When lanthanum dialuminide in Fd3̄m (same cell size and shape as EuAl₂) is calculated with LDA (VWN), the calculated band gap is 0.00 eV. When unstrained LaAl2 (Fd-3m) is measured, the band gap is 0 eV (a metal, no gap).